At the r2SCAN+rVV10 level, the etch step *OH + *OH → *O + H2O(g) (H2O forming from OH and a neighbouring OH; once the site has reacted with 2 HBr) on adsorbate-free anatase TiO2(101) (cell area 1.16 nm²) (remark: charges from the smooth valence density) shows a Bader effective charge of the reacting H atom at the reaction's saddle point of 0.65 e. At the r2SCAN+rVV10 level, the reaction O-H* + Zr(NMe2)4 → O-Zr(NMe2)3* + HNMe2 (first ligand exchange) on hydroxylated wurtzite ZnO(10-10), with 3.0 terminal OH, 3.0 bridging OH and 3.0 H2O per nm² (1.34 nm² cell) (remark: the saddle covers only a later part of the step) shows a Bader partial charge of the reacting hydrogen atom at the transition state of 0.48 e, a Bader partial charge of the reacting zirconium atom at the transition state of 2.41 e and a Bader partial charge of the reacting nitrogen atom at the transition state of -1.20 e. At the r2SCAN+rVV10 level, the reaction N-H* + Cu(hfac)2 → N-Cu(hfac)* + Hhfac (first ligand exchange) on β-Si3N4(0001) terminated with 6.0 NH2 and 6.0 NH groups per nm² (1.50 nm² supercell) shows a Bader partial charge of the reacting hydrogen atom at the transition state of 0.63 e and a Bader partial charge of the reacting copper atom at the transition state of 1.11 e. At the r2SCAN+rVV10 level, the reaction In(CH3)2* + H* → InCH3* + CH4(g) (elimination from an adsorbed fragment; the group's CH3 leaves with the other site's H) at two bonded surface atoms (In-H and N-In(CH3)2) on otherwise clean InN(10-10) surface (1.61 nm² supercell) (remark: the surface rearranged as it relaxed) shows a Bader partial charge of the reacting hydrogen atom at the transition state of -0.04 e and a Bader partial charge of the reacting carbon atom at the transition state of -0.36 e. According to r2SCAN+rVV10, the reaction OH* + H* → H2O(g) (recombinative desorption) at two neighbouring top atoms (Al-OH and Al-H) on otherwise H-covered AlN(0001) (H on three top atoms in four, 1.00 nm² cell) has a Bader partial charge of the reacting hydrogen atom at the transition state of 0.06 e and a Bader partial charge of the reacting oxygen atom at the transition state of -1.33 e.